Simulation summary

| crystal | symmetry | case | theory | result |
|---|---|---|---|---|
| cubic CdZn3O4 | P-43m | - | PBE+D3(BJ) | harmonic mean of the directional hole effective masses 0.291 m_e; Voigt–Reuss–Hill shear modulus 30.14 GPa; Hill Young's modulus EH 84.89 GPa; elastic stiffness constant C11 173.7 GPa; elastic stiffness constant C12 145.2 GPa |
| tetragonal CaCuO2 | P4/mmm | under biaxial strain of +2% in the (100) plane | PBE+D3(BJ) | density of states within about 0.2 eV of the Fermi energy 0.181 states/eV per atom; Fermi-surface average of vF 6.570 10⁵ m/s; strain energy Es 5.238 meV/atom |